Calculated properties

HSE06+D3 run on GaBrI2 in No. 2, at p = 8 GPa finished: lowest zone-center optical phonon frequency (negative if imaginary) = 44.73 cm⁻¹
HSE06 hybrid DFT run on MoS3 in No. 74 finished: N(E) within ~0.2 eV of E_F = 0.531 states/eV per atom
GGA-PBEsol run on Hf2N in R-3m finished: N(E) within ~0.2 eV of E_F = 0.682 states/eV per atom, average Fermi velocity = 4.054 10⁵ m/s, G_VRH = 42.11 GPa, Hill-averaged Young's modulus = 117.3 GPa, C11 = 332.9 GPa, C12 = 109.1 GPa
r2SCAN meta-GGA run on MoPAs in No. 36 finished: lattice constant a = 3.203 Å, length of lattice vector b = 11.51 Å, c = 5.154 Å, ρ_calc = 7.055 g cm⁻³, mean distance to the closest neighbouring atom = 2.354 Å, shortest P–neighbor distance in the first coordination shell = 2.291 Å